Computed values

Formula & Functional & Transition-state Ti–N bond length for the bond being broken [Å] & Magnitude of the TS imaginary frequency with the slab atoms held fixed [1/cm] & q$_{ads}$(TS), net Bader charge [e] & ZPE difference between transition state and initial state [eV] \\
\hline
reaction Ti(CH3NCH2)(N(CH3)2)2(Cp)* → Ti(N(CH3)2)2(Cp)* + CH3NCH2* on N/Ti-terminated TiN(100) & rev-vdW-DF2 & 2.99 & 98 & -0.41 & -0.01 \\